Computed values

crystal	symmetry	theory	Debye temperature from elastic constants [K]
Ni₄MnFe₃	I4/mmm, No. 139	PBEsol	517.7
InGa₂Al₂N₅	I4mm, No. 107	PBEsol	710.4